Crystal, Space group, Case, Theory, Remark, Result
CdZnGa₄O₈, F4̄3m, constrained to the CdZnIn₄O₈ lattice, PBEsol, -, polycrystalline shear modulus in the Voigt-Reuss-Hill approximation 26.89 GPa; VRH-averaged elastic modulus E 70.46 GPa; second-order elastic constant C11 75.77 GPa; second-order elastic constant C12 54.96 GPa; second-order elastic constant C44 49.69 GPa
Zn₂SbBr, P3m1, constrained to the Zn₂AsBr lattice, PBE+D3(BJ), without LO-TO splitting, ω_max(Γ) 262 cm⁻¹
NbP, I41md, +1% biaxial strain in the (001) plane, PBE, -, atomic volume 16.1 Å^3/atom
RuCo₂PtSi₈, P4/mmm, -, PBE, -, mass density 6.222 g/cm^3; mean nearest-neighbor separation 2.347 Å; a 3.817 Å; cell length c 11.70 Å; Pt-site bond length averaged over the 8 nearest neighbours 2.521 Å